- bilayer of WSiGeN4 (N-Si-N-W-N-Ge-N from the bottom) on MoSi2N4 in AbBcBbA CbBaBbC stacking, atomic planes listed from the bottom, A/B/C for anions, layers strained to share one in-plane unit cell: rev-vdW-DF2 with spin-orbit coupling (remark: not checked against measurements) VBM relative to the vacuum level above (at 0.03 of the way from Γ to K) -5.858 eV, share of the VBM partial charge density in layer 1 from the bottom 4 %, share of the VBM partial charge density in layer 2 from the bottom 96 %, K-valley conduction band edge Ec relative to the vacuum level on the upper side -4.499 eV, fraction of the CBM state localized on layer 1 from the bottom 100 %, fraction of the CBM state localized on layer 2 from the bottom 0.00 %
- bilayer of ZrSSe (Se-Zr-S from the bottom) on ZrSSe (S-Zr-Se from the bottom) in AbC BcA stacking, stacking sequence read from the bottom up, capital letters denote anions: optB86b-vdW (remark: not checked against measurements) valence band maximum with respect to the top-surface vacuum level -5.904 eV, E_CBM − E_vac (top side) -5.373 eV
- single layer of In2O3 adopting an α-In2Se3-type lattice, geometry optimized from a polar guess, CN 4 metal at the bottom and CN 6 metal at the top: LDA (remark: not checked against measurements; another form is lower than the polar one) valence band maximum with respect to the top-surface vacuum level -8.266 eV, E_CBM − E_vac (top side) -7.939 eV
- parallel-stacked bilayer CdBr2 (AbC AbC), stacking sequence read from the bottom up, capital letters denote anions: rev-vdW-DF2 with spin-orbit coupling (remark: not checked against measurements) VBM at Γ relative to the vacuum level above -7.150 eV, share of the VBM partial charge density in layer 1 from the bottom 50 %, share of the VBM partial charge density in layer 2 from the bottom 50 %, conduction band minimum at Γ relative to the top vacuum level -4.400 eV, fraction of the CBM state localized on layer 1 from the bottom 50 %, fraction of the CBM state localized on layer 2 from the bottom 50 %